Relaxed structures from a DFT study of C on Ga's site at the As core of the Lomer edge dislocation in GaAs (F-43m)

They can include metastable forms and reference structures, such as a clean host or a free molecule. Learned potentials proposed many of the starting structures, and made any amorphous part.

The defect in the dipole's cell (As280CGa279, charge +1), relaxed in r2SCAN:
560
Lattice="19.9079 -20.1493 -2.0116 19.9108 20.1493 1.9971 0 0 16.0337" pbc="T T T"
Ga 19.952 -18.006 -0.005
As 22.04 -16.566 -0.009
As 18.068 -16.517 -0.009
Ga 20.428 -12.254 -0.006
Ga 24.425 -12.283 -0.009
Ga 16.53 -12.151 -0.003
Ga 12.554 -12.043 0.02
As 26.506 -10.881 -0.01
As 18.515 -10.762 -0.003
As 22.443 -10.814 -0.008
As 10.615 -10.652 -0.009
As 14.581 -10.745 0.035
Ga 8.635 -6.669 -0.004
Ga 12.596 -6.668 -0.006
Ga 16.487 -6.575 -0.005
Ga 20.362 -6.478 -0.008
Ga 24.375 -6.464 -0.011
Ga 28.468 -6.372 -0.011
Ga 32.583 -6.372 -0.012
As 10.615 -5.357 -0.004
As 6.729 -5.223 -0.003
As 14.502 -5.223 -0.005
As 18.346 -5.047 -0.007
As 22.313 -5.028 -0.009
As 26.356 -4.968 -0.014
As 34.695 -4.968 -0.016
As 30.525 -4.843 -0.014
Ga 9.399 -1.236 -0.005
Ga 11.833 -1.236 -0.005
Ga 5.555 -0.822 -0.001
Ga 15.675 -0.821 -0.006
Ga 1.546 -0.745 0
Ga 19.685 -0.745 -0.007
Ga 23.721 -0.698 -0.008
Ga 37.33 -0.698 -0.013
Ga 27.826 -0.57 0.013
Ga 33.225 -0.569 0.011
As 19.559 -19.409 1.997
Ga 18.232 -15.101 1.997
Ga 22.23 -15.141 1.996
As 20.284 -13.679 1.996
As 24.327 -13.738 1.995
As 16.389 -13.525 1.998
Ga 18.523 -9.364 1.997
Ga 22.45 -9.366 1.995
Ga 26.497 -9.391 1.994
Ga 30.525 -9.398 1.993
Ga 10.615 -9.315 2
Ga 14.611 -9.344 1.998
As 8.606 -8.01 2.001
As 12.624 -8.01 1.999
As 16.564 -7.948 1.998
As 20.463 -7.903 1.996
As 24.46 -7.926 1.993
As 28.51 -7.87 1.992
Ga 10.615 -4.025 2
Ga 6.847 -3.861 2.001
Ga 14.385 -3.861 1.999
Ga 18.152 -3.632 1.997
Ga 22.123 -3.598 1.995
Ga 26.215 -3.517 1.99
Ga 34.836 -3.517 1.988
Ga 30.526 -3.358 1.994
As 8.791 -2.509 2
As 12.439 -2.51 2
As 5.122 -2.214 2.003
As 16.109 -2.214 1.998
As 20.041 -2.154 1.997
As 24.053 -2.118 1.994
As 36.998 -2.117 1.989
As 28.22 -2.017 1.989
As 32.83 -2.017 1.987
Ga 8.182 1.912 2.002
Ga 13.049 1.912 1.999
Ga 4.053 2.099 2.005
Ga 17.179 2.099 1.998
Ga 21.189 2.143 1.998
Ga 25.121 2.195 1.996
Ga 35.931 2.196 1.991
As 10.616 3.11 2.001
As 6.238 3.469 2.002
As 14.994 3.468 1.999
As 19.101 3.583 1.997
As 23.073 3.631 1.995
As 26.759 3.932 1.992
As 34.293 3.933 1.99
Ga 8.598 7.722 2.001
Ga 12.635 7.722 2
Ga 16.717 7.866 1.999
Ga 20.714 7.895 1.999
Ga 24.611 7.998 1.998
Ga 28.587 8.106 2.018
As 10.617 9.248 2
As 14.635 9.268 1.999
As 18.698 9.335 1.999
As 22.627 9.388 1.999
As 26.559 9.404 2.035
Ga 24.655 13.575 1.996
Ga 16.768 13.684 1.997
Ga 20.779 13.671 1.997
As 18.829 15.122 1.997
As 22.796 15.102 1.997
Ga 28.804 2.744 2.078
Ga 32.248 2.745 2.077
As 30.526 4.426 2.266
Ga 19.952 -18.007 4
As 22.04 -16.566 4.001
As 18.069 -16.518 4.003
Ga 20.427 -12.254 3.998
Ga 24.424 -12.283 3.998
Ga 16.53 -12.151 3.999
Ga 12.554 -12.043 3.979
As 26.506 -10.881 3.998
As 18.515 -10.762 3.998
As 22.442 -10.814 3.998
As 10.615 -10.652 4.009
As 14.581 -10.745 3.962
Ga 8.635 -6.669 4.006
Ga 12.596 -6.668 4.004
Ga 16.487 -6.575 4.002
Ga 20.362 -6.478 4
Ga 24.375 -6.465 3.998
Ga 28.466 -6.375 3.997
Ga 32.585 -6.375 3.996
As 10.615 -5.358 4.005
As 6.729 -5.223 4.005
As 14.502 -5.223 4.003
As 18.345 -5.047 4.001
As 22.312 -5.028 4
As 26.355 -4.968 3.998
As 34.695 -4.968 3.996
As 30.525 -4.85 3.997
Ga 9.399 -1.236 4.005
Ga 11.833 -1.237 4.005
Ga 5.555 -0.822 4.007
Ga 15.675 -0.822 4.002
Ga 1.547 -0.748 4.008
Ga 19.684 -0.748 4.001
Ga 23.718 -0.704 4
Ga 37.333 -0.704 3.995
Ga 27.792 -0.643 3.998
Ga 33.259 -0.643 3.996
As 7.75 0.53 4.007
As 13.481 0.531 4.003
As 3.678 0.694 4.008
As 17.553 0.694 4.001
As 21.581 0.74 4
As 25.618 0.812 4
As 35.434 0.813 3.995
As 29.283 1.31 3.998
As 31.77 1.311 3.997
Ga 10.616 4.637 4.005
Ga 6.392 4.912 4.006
Ga 14.84 4.912 4.003
Ga 18.911 5.008 4.001
Ga 22.91 5.048 4.001
Ga 26.774 5.283 3.999
Ga 34.278 5.283 3.996
C 30.526 5.527 3.997
As 8.576 6.217 4.005
As 12.657 6.216 4.004
As 16.813 6.411 4.002
As 20.857 6.469 4.001
As 24.752 6.624 3.999
As 28.811 6.649 3.998
As 32.241 6.649 3.997
Ga 14.645 10.758 4.003
Ga 18.692 10.782 4.002
Ga 22.618 10.786 4
Ga 26.53 10.804 3.999
As 16.682 12.223 4.002
As 20.678 12.246 4.001
As 24.577 12.201 3.999
As 12.632 12.279 4.003
Ga 22.99 16.517 4.001
Ga 19.019 16.552 4.002
As 21.101 17.996 4.001
As 30.527 4.425 5.728
Ga 28.804 2.744 5.918
Ga 32.249 2.744 5.917
As 19.56 -19.407 6.006
Ga 18.296 -15.099 6.007
Ga 22.259 -15.142 6.005
As 20.328 -13.674 6.005
As 24.345 -13.735 6.003
As 16.48 -13.521 6.007
Ga 14.592 -9.378 5.979
Ga 18.52 -9.366 6.002
Ga 22.449 -9.367 6.002
Ga 26.497 -9.391 6.002
Ga 30.525 -9.398 6.001
Ga 10.615 -9.318 6.022
As 8.606 -8.017 6.007
As 12.624 -8.017 6.005
As 16.548 -7.968 5.991
As 20.461 -7.904 6.002
As 24.459 -7.926 6.003
As 28.51 -7.87 6.002
Ga 10.615 -4.028 6.011
Ga 6.847 -3.863 6.01
Ga 14.385 -3.863 6.008
Ga 18.153 -3.632 6.005
Ga 22.123 -3.598 6.004
Ga 26.215 -3.517 6.006
Ga 34.836 -3.517 6.004
Ga 30.526 -3.358 6.001
As 8.792 -2.511 6.009
As 12.439 -2.512 6.01
As 5.122 -2.215 6.011
As 16.109 -2.215 6.006
As 20.041 -2.154 6.005
As 24.052 -2.118 6.005
As 36.998 -2.118 6
As 28.22 -2.017 6.008
As 32.83 -2.017 6.006
Ga 8.182 1.911 6.011
Ga 13.049 1.911 6.007
Ga 4.053 2.098 6.012
Ga 17.179 2.099 6.005
Ga 21.189 2.142 6.004
Ga 25.121 2.195 6.004
Ga 35.931 2.196 5.999
As 10.616 3.11 6.009
As 6.238 3.469 6.011
As 14.994 3.469 6.007
As 19.101 3.583 6.006
As 23.072 3.631 6.007
As 26.758 3.932 6.005
As 34.294 3.933 6.003
Ga 8.598 7.722 6.009
Ga 12.636 7.722 6.008
Ga 16.717 7.866 6.005
Ga 20.715 7.895 6.002
Ga 24.611 7.998 6
Ga 28.588 8.106 5.978
As 10.617 9.247 6.008
As 14.635 9.268 6.007
As 18.699 9.334 6.005
As 22.627 9.388 6
As 26.559 9.404 5.962
Ga 24.655 13.574 6.003
Ga 16.768 13.683 6.007
Ga 20.78 13.671 6.005
As 18.829 15.121 6.006
As 22.796 15.101 6.005
Ga 30.526 5.61 7.912
Ga 19.958 -18.006 8.01
As 22.047 -16.565 8.009
As 18.08 -16.513 8.011
Ga 24.432 -12.281 8.008
Ga 20.442 -12.249 8.009
Ga 16.548 -12.143 8.011
Ga 12.625 -11.981 8.02
As 26.511 -10.879 8.008
As 18.532 -10.755 8.01
As 22.454 -10.809 8.009
As 10.615 -10.675 8.015
As 14.633 -10.689 8.008
Ga 8.631 -6.676 8.014
Ga 12.6 -6.676 8.012
Ga 16.482 -6.587 7.999
Ga 20.362 -6.48 8.007
Ga 24.375 -6.465 8.008
Ga 28.468 -6.372 8.007
Ga 32.583 -6.372 8.006
As 10.615 -5.367 8.011
As 6.728 -5.227 8.012
As 14.503 -5.227 8.011
As 18.341 -5.056 8.003
As 22.312 -5.029 8.008
As 26.355 -4.968 8.01
As 34.695 -4.968 8.008
As 30.525 -4.843 8.009
Ga 9.398 -1.238 8.014
Ga 11.833 -1.239 8.014
Ga 5.555 -0.823 8.015
Ga 15.676 -0.823 8.01
Ga 1.548 -0.748 8.017
Ga 19.684 -0.748 8.01
Ga 23.72 -0.699 8.008
Ga 37.331 -0.698 8.003
Ga 27.826 -0.57 7.983
Ga 33.226 -0.57 7.981
As 7.75 0.529 8.015
As 13.48 0.53 8.012
As 3.679 0.694 8.016
As 17.552 0.695 8.009
As 21.58 0.742 8.009
As 25.615 0.823 8.009
As 35.436 0.824 8.004
As 29.285 1.43 7.952
As 31.767 1.431 7.951
Ga 10.616 4.637 8.013
Ga 6.403 4.912 8.015
Ga 14.83 4.912 8.011
Ga 18.882 5.008 8.01
Ga 22.846 5.049 8.011
Ga 26.669 5.303 8.011
Ga 34.383 5.304 8.009
As 8.581 6.218 8.014
As 12.652 6.217 8.012
As 16.795 6.413 8.011
As 20.813 6.475 8.01
As 24.661 6.628 8.008
As 28.508 6.832 8.009
As 32.543 6.832 8.007
Ga 14.645 10.758 8.011
Ga 18.693 10.781 8.009
Ga 22.621 10.783 8.005
Ga 26.549 10.77 7.979
As 16.682 12.223 8.011
As 20.68 12.245 8.007
As 24.593 12.181 7.992
As 12.632 12.279 8.013
Ga 22.989 16.517 8.009
Ga 19.019 16.551 8.011
As 21.1 17.995 8.01
As 19.562 -19.408 10.013
Ga 18.301 -15.096 10.014
Ga 22.263 -15.141 10.013
As 20.333 -13.672 10.013
As 24.348 -13.735 10.012
As 16.485 -13.518 10.015
Ga 18.53 -9.363 10.015
Ga 22.456 -9.363 10.014
Ga 26.501 -9.388 10.012
Ga 30.525 -9.395 10.011
Ga 10.615 -9.329 10.017
Ga 14.622 -9.339 10.016
As 8.606 -8.02 10.018
As 12.624 -8.019 10.016
As 16.573 -7.942 10.015
As 20.468 -7.901 10.014
As 24.465 -7.921 10.015
As 28.512 -7.865 10.013
Ga 10.615 -4.034 10.017
Ga 6.845 -3.866 10.018
Ga 14.387 -3.866 10.016
Ga 18.149 -3.643 10.013
Ga 22.124 -3.597 10.012
Ga 26.227 -3.495 10.004
Ga 34.824 -3.496 10.002
Ga 30.526 -3.336 10.006
As 8.792 -2.517 10.017
As 12.439 -2.518 10.017
As 5.121 -2.217 10.019
As 16.11 -2.216 10.014
As 20.037 -2.16 10.013
As 24.053 -2.114 10.012
As 36.997 -2.114 10.007
As 28.231 -1.98 9.996
As 32.82 -1.98 9.994
Ga 8.184 1.911 10.019
Ga 13.047 1.911 10.015
Ga 4.058 2.098 10.021
Ga 17.174 2.098 10.014
Ga 21.183 2.143 10.013
Ga 25.119 2.208 10.014
Ga 35.933 2.209 10.009
Ga 28.794 2.707 10.001
Ga 32.258 2.707 10
As 10.616 3.11 10.017
As 6.241 3.469 10.019
As 14.99 3.469 10.015
As 19.093 3.584 10.014
As 23.06 3.635 10.015
As 26.762 3.935 10.013
As 34.29 3.936 10.011
As 30.526 4.304 9.954
Ga 8.6 7.723 10.018
Ga 12.633 7.722 10.017
Ga 16.709 7.868 10.015
Ga 20.7 7.9 10.014
Ga 24.593 8.006 10.012
Ga 28.517 8.168 10.019
As 10.617 9.249 10.018
As 14.63 9.27 10.017
As 18.688 9.339 10.016
As 22.61 9.394 10.012
As 26.508 9.459 10.008
Ga 24.66 13.562 10
Ga 16.768 13.684 10.017
Ga 20.78 13.669 10.012
As 18.83 15.12 10.014
As 22.8 15.093 10.007
Ga 19.958 -18.007 12.017
As 22.047 -16.566 12.016
As 18.08 -16.514 12.016
Ga 24.433 -12.282 12.016
Ga 20.442 -12.25 12.018
Ga 16.548 -12.143 12.019
Ga 12.625 -11.981 12.012
As 26.511 -10.879 12.015
As 18.532 -10.756 12.02
As 22.453 -10.811 12.017
As 10.615 -10.675 12.019
As 14.633 -10.689 12.023
Ga 8.631 -6.676 12.022
Ga 12.6 -6.675 12.02
Ga 16.483 -6.586 12.031
Ga 20.363 -6.479 12.019
Ga 24.382 -6.454 12.017
Ga 28.47 -6.362 12.015
Ga 32.581 -6.363 12.014
As 10.615 -5.367 12.023
As 6.728 -5.226 12.024
As 14.503 -5.226 12.022
As 18.342 -5.054 12.024
As 22.314 -5.026 12.018
As 26.364 -4.948 12.016
As 34.686 -4.949 12.014
As 30.525 -4.83 12.014
Ga 9.399 -1.238 12.019
Ga 11.833 -1.239 12.019
Ga 5.556 -0.824 12.023
Ga 15.675 -0.823 12.018
Ga 1.549 -0.749 12.023
Ga 19.682 -0.749 12.016
Ga 23.72 -0.696 12.016
Ga 37.33 -0.696 12.011
Ga 27.821 -0.599 12.015
Ga 33.23 -0.598 12.013
As 7.751 0.529 12.022
As 13.48 0.529 12.019
As 3.68 0.694 12.024
As 17.551 0.694 12.017
As 21.577 0.741 12.016
As 25.617 0.822 12.017
As 35.435 0.823 12.011
As 29.283 1.374 12.015
As 31.769 1.375 12.013
Ga 10.616 4.636 12.021
Ga 6.405 4.912 12.023
Ga 14.828 4.911 12.02
Ga 18.878 5.008 12.018
Ga 22.841 5.052 12.017
Ga 26.667 5.309 12.015
Ga 34.385 5.309 12.013
Ga 30.526 5.574 12.014
As 8.582 6.217 12.022
As 12.65 6.217 12.021
As 16.792 6.414 12.019
As 20.808 6.477 12.018
As 24.656 6.63 12.016
As 28.515 6.825 12.015
As 32.536 6.826 12.013
Ga 14.641 10.761 12.021
Ga 18.686 10.785 12.021
Ga 22.612 10.786 12.017
Ga 26.519 10.809 12.016
As 16.677 12.228 12.023
As 20.673 12.248 12.019
As 24.569 12.207 12.016
As 12.63 12.284 12.023
Ga 22.993 16.506 12.017
Ga 19.018 16.552 12.018
As 21.105 17.989 12.017
As 19.558 -19.405 14.023
Ga 18.296 -15.1 14.02
Ga 22.259 -15.142 14.021
As 20.328 -13.675 14.022
As 24.345 -13.736 14.02
As 16.48 -13.521 14.023
Ga 18.521 -9.366 14.026
Ga 22.45 -9.365 14.021
Ga 26.498 -9.388 14.019
Ga 30.525 -9.396 14.018
Ga 10.615 -9.318 14.011
As 8.606 -8.017 14.029
As 12.624 -8.016 14.027
As 16.548 -7.968 14.039
As 20.461 -7.904 14.024
As 24.461 -7.923 14.018
As 28.511 -7.866 14.017
Ga 10.615 -4.027 14.023
Ga 6.846 -3.862 14.026
Ga 14.385 -3.862 14.025
Ga 18.154 -3.631 14.023
Ga 22.126 -3.595 14.021
Ga 26.228 -3.494 14.026
Ga 34.824 -3.495 14.024
Ga 30.526 -3.335 14.022
As 8.791 -2.51 14.025
As 12.439 -2.512 14.025
As 5.122 -2.214 14.028
As 16.109 -2.214 14.023
As 20.042 -2.152 14.022
As 24.054 -2.112 14.021
As 36.996 -2.112 14.017
As 28.232 -1.979 14.035
As 32.819 -1.979 14.033
Ga 8.184 1.91 14.026
Ga 13.047 1.911 14.023
Ga 4.058 2.097 14.029
Ga 17.175 2.097 14.022
Ga 21.183 2.142 14.02
Ga 25.119 2.208 14.019
Ga 35.933 2.209 14.013
Ga 28.794 2.707 14.028
Ga 32.258 2.707 14.027
As 10.616 3.11 14.025
As 6.242 3.469 14.027
As 14.99 3.468 14.023
As 19.093 3.583 14.022
As 23.06 3.634 14.02
As 26.761 3.936 14.017
As 34.29 3.936 14.015
Ga 8.6 7.722 14.026
Ga 12.633 7.722 14.025
Ga 16.709 7.867 14.024
Ga 20.7 7.899 14.022
Ga 24.593 8.006 14.02
Ga 28.517 8.168 14.011
As 10.617 9.248 14.026
As 14.63 9.27 14.025
As 18.688 9.337 14.024
As 22.61 9.394 14.022
As 26.508 9.459 14.023
Ga 24.659 13.563 14.032
Ga 16.761 13.695 14.025
Ga 20.778 13.67 14.024
As 18.828 15.123 14.024
As 22.799 15.095 14.028
Ga 14.593 -9.378 14.052
As 30.526 4.304 14.074
As 7.75 0.531 16.031
As 13.481 0.531 16.028
As 3.678 0.695 16.034
As 17.552 0.696 16.027
As 21.581 0.744 16.026
As 25.616 0.823 16.024
As 35.436 0.824 16.019
Ga 10.616 4.636 16.03
Ga 6.403 4.911 16.031
Ga 14.83 4.911 16.028
Ga 18.882 5.007 16.026
Ga 22.846 5.048 16.024
Ga 26.669 5.303 16.019
Ga 34.383 5.304 16.017
As 8.581 6.217 16.031
As 12.652 6.216 16.029
As 16.795 6.413 16.028
As 20.813 6.474 16.026
As 24.66 6.628 16.024
As 28.508 6.831 16.021
As 32.544 6.832 16.019
Ga 14.644 10.761 16.029
Ga 18.692 10.783 16.028
Ga 22.621 10.783 16.029
As 16.681 12.226 16.026
As 20.68 12.245 16.029
As 24.593 12.182 16.04
As 12.631 12.283 16.027
Ga 22.988 16.518 16.027
Ga 19.016 16.554 16.028
As 21.099 17.997 16.027
As 29.285 1.431 16.078
As 31.767 1.431 16.076
Ga 30.526 5.61 16.116
Ga 26.549 10.77 16.052
